DFT results

| compound | space group | theory | volume [Å3/atom] |
|---|---|---|---|
| TaWNb2Si4P4 | I4mm | PBEsol | 14.6 |